DFT results

| Compound | Symmetry | Method | Result | measured |
|---|---|---|---|---|
| CrGaO3 | R3c | MACE-MPA-0 (machine-learned potential) | elastic constant C44 81.50 GPa; Poisson's ratio (Hill average) 0.316 | - |
| W3TaSe8 | P-6m2 | PBE+D3(BJ) | elastic constant C44 19.80 GPa | - |
| ferroelectric LiTaO3 | R3c | PBEsol | elastic constant C44 97.53 GPa; Poisson's ratio (Hill average) 0.216; longitudinal speed of sound in a polycrystal 5.824 km/s; transverse speed of sound in a polycrystal 3.505 km/s; elastic Debye temperature 526.5 K | C44 = 96.8 GPa (single crystal, 298 K, constant field), Poisson's ratio = 0.207 (trigonal, 298 K, Hill average of measured adiabatic single-crystal elastic constants), longitudinal speed of sound = 6.19 km/s (acoustic velocity for backward Brillouin scattering), transverse speed of sound = 3.6 km/s, Debye temperature = 504 K (from elastic constants, tantalum-rich crystal) |
| HfMgO3 | R-3 | PBE | elastic constant C44 66.93 GPa; Poisson's ratio (Hill average) 0.285; longitudinal speed of sound in a polycrystal 5.925 km/s; transverse speed of sound in a polycrystal 3.251 km/s; elastic Debye temperature 475.4 K | - |
| MoGeSi | I4mm | PET-OMat-S (machine-learned potential) | elastic constant C44 147.2 GPa | - |
| ordered Sn0.5Si0.5O2 | I4_1md | MACE-MPA-0+D3(BJ) (machine-learned potential) | elastic constant C44 107.8 GPa; highest zone-centre vibration of the computed cell 865.5 cm⁻¹; Poisson's ratio (Hill average) 0.320; longitudinal speed of sound in a polycrystal 7.674 km/s; transverse speed of sound in a polycrystal 3.952 km/s; elastic Debye temperature 608.9 K | - |
| NbTaK2O6 | P4/mmm | MACE-MPA-0 (machine-learned potential) | elastic constant C44 88.73 GPa; Poisson's ratio (Hill average) 0.235; longitudinal speed of sound in a polycrystal 7.422 km/s; transverse speed of sound in a polycrystal 4.365 km/s; elastic Debye temperature 609.2 K | - |
| Ga5AsSb4 | I-4 | PBEsol | elastic constant C44 40.78 GPa | - |
| alpha-LiAlO2 | R-3m | MACE-MPA-0 (machine-learned potential) | elastic constant C44 64.82 GPa | - |
| MoTiC | P3m1 | PBE | elastic constant C44 12.99 GPa | - |
| Na2TaNbO6 | R3 | MACE-MPA-0+D3(BJ) (machine-learned potential) | elastic constant C44 55.52 GPa; highest zone-centre vibration of the computed cell 924.0 cm⁻¹; Poisson's ratio (Hill average) 0.281; longitudinal speed of sound in a polycrystal 6.093 km/s; transverse speed of sound in a polycrystal 3.365 km/s; elastic Debye temperature 486.2 K | - |
| LuGe2NbO8 | I-4m2 | PBE | elastic constant C44 75.08 GPa; highest zone-centre vibration of the computed cell 855.9 cm⁻¹; Poisson's ratio (Hill average) 0.309; longitudinal speed of sound in a polycrystal 6.792 km/s; transverse speed of sound in a polycrystal 3.572 km/s; elastic Debye temperature 518.8 K | - |
| ordered ZnSe0.5Te0.5 | P3m1 | PET-MAD-S 1.6 (machine-learned potential) | elastic constant C44 21.99 GPa | - |
| Cu4Ru4Zr2YTb | P3m1 | PET-OMat-S (machine-learned potential) | elastic constant C44 23.61 GPa; highest zone-centre vibration of the computed cell 262.6 cm⁻¹ | - |
| TiLuN2 | P4/mmm | MACE-MPA-0 (machine-learned potential) | elastic constant C44 156.6 GPa; Poisson's ratio (Hill average) 0.222; longitudinal speed of sound in a polycrystal 6.994 km/s; transverse speed of sound in a polycrystal 4.180 km/s; elastic Debye temperature 610.9 K | - |
| ZrHfBa2O6 | P4/mmm | PBEsol | elastic constant C44 91.88 GPa | - |